First-principles data

DFT-HSE06 predicts that Ga2AlPSb2 (I-4m2) has a theoretical band gap of 1.14 eV.
DFT-HSE06 gives La2InGa3Al4 (Amm2) (-1.6% uniaxial strain along [001]) a volume of 21.3 Å³ per atom.
SOGGA predicts that In2BP3 (I-4m2) has a volume of 19.8 Å³ per atom.
HSE03 predicts that BaAuInGe2 (I-4m2) has a theoretical band gap of 0.00 eV.
DFT-HSE06 gives Sc2InGa3N6 (Pm) a lattice constant a of 5.362 Å, a lattice constant b of 3.108 Å, a lattice constant c of 7.582 Å, a density of 6.543 g/cm³, a mean distance to the nearest neighbour of 2.136 Å and a β of the conventional cell of 90.07 °.
r²SCAN+rVV10 gives BaTiWO6 (P312) a volume of 14.6 Å³ per atom.
optB88-vdW gives La2Ru4ZnGe3 (P-4m2) (remark: doubtful: it includes the strain energy of another functional's geometry) an energy of formation of -0.49 eV per atom.
r²SCAN+rVV10 gives NiIr3Co4 (C222) a density of states within about 0.2 eV of the Fermi level of 0.923 states/eV per atom, a spin polarisation near the Fermi level of -28.24 % and a largest spin moment on one atom of 2.059 μB.
DFT-HSE06 predicts that CaZnSiTe4 (I-4) (remark: doubtful: it includes the strain energy of another functional's geometry) has an energy of mixing from Ca2SiTe4 and Zn2SiTe4 in the I-42m structure of -7.825 meV/atom.
DFT-HSE06 gives Mn2SnTe4 (Cmmm) (remark: not the ground state) a volume of 28.9 Å³ per atom.
DFT-PBEsol gives Zn2AgGa (P4/mmm) a volume of 15.5 Å³ per atom.
DFT-r2SCAN gives Ta3Mo5 (C2) a lattice constant a of 5.529 Å, a lattice constant b of 9.099 Å, a lattice constant c of 5.524 Å, a density of 12.94 g/cm³, a mean distance to the nearest neighbour of 2.743 Å and a β of the conventional cell of 109.2 °.
optB86b-vdW predicts that TiNi2Al (P4/mmm) (remark: doubtful: it includes the strain energy of another functional's geometry) has an energy of formation of -0.53 eV per atom.
PET-OMAD-S (machine-learned potential) gives Y3Rh2Ag (P4/mmm) ((001) biaxial strain, ε_∥ = +1.5%, ε_⊥ = 0) an energy relative to the unstrained cell of 5.799 meV/atom and a mean in-plane stress, positive in tension of 2.937 GPa.
DFT-r2SCAN gives YPt5As (P4/mmm) an energy of formation of -0.78 eV per atom.
rev-vdW-DF2 gives Hf2ZrZn3Al6 (C2/m) a theoretical band gap of 0.00 eV.
optPBE-vdW gives ZrTa2Ru (P4mm) a volume of 18.1 Å³ per atom.
DFT-HSE06 gives ScHfZn4 (P4/mmm) a volume of 17.1 Å³ per atom.
DFT-r2SCAN predicts that CuIn (P63/mmc) (uniaxial strain ε = +3% along [1-100]) (remark: doubtful: the k-mesh, or the interpolation on it, may be too coarse) has a lattice constant c of 4.904 Å and a shortest distance from Cu to its first shell of neighbours of 2.452 Å.
SevenNet-0 (machine-learned potential) predicts that YTaN2O (Ima2) has a lowest optical phonon at the zone centre (negative if imaginary) of 41.41 cm⁻¹.
PET-OMAD-S (machine-learned potential) predicts that WPd3 (I4/mmm) (uniaxial strain ε = -1% along [110]) has an energy relative to the unstrained cell of 1.238 meV/atom and a uniaxial stress, positive in tension of -2.860 GPa.
DFT-HSE06 predicts that NaGaAs (C2/m) (under 3 GPa pressure) has a theoretical smallest direct gap of 1.196 eV.
DFT-PBEsol gives Ca6SeSTe4 (C2/m) a lowest optical phonon at the zone centre (negative if imaginary) of 61.67 cm⁻¹, a mean electronic relative permittivity of 6.551 and a long-wavelength refractive index (mean over directions) of 2.559.
PET-OMAD-S (machine-learned potential) predicts that HgIn2Te4 (P-42m) has an energy of formation of -0.25 eV per atom.
HSE12+SOC predicts that SrBiAgSe3 (Cmcm) has a theoretical smallest direct gap of 1.226 eV.
DFT-PBEsol predicts that Li2BaTiO4 (I-42m) (+1.5% uniaxial strain along [001], other dimensions held) has a static permittivity of 11.7.
PET-MAD-S 1.6 (machine-learned potential) predicts that WPt2In (P4/mmm) has a volume of 16.5 Å³ per atom.
PET-OMAD-S (machine-learned potential) predicts that KLiS (P4/nmm) has a volume of 21.0 Å³ per atom.
PET-OMAD-S+D3(BJ) (machine-learned potential) predicts that SnGeO4 (I41md) has an energy of mixing from GeO2 and SnO2 in the P42/mnm structure of 43.54 meV/atom.
DFT-HSE06 gives double perovskite Rb2NaInF6 a theoretical smallest direct gap of 7.705 eV.
DFT-r2SCAN gives In3Ga2AsSb4 (Imm2) an energy of formation of -0.25 eV per atom.
LAK gives dolomite-type BaB2SnO6 a volume of 13.1 Å³ per atom.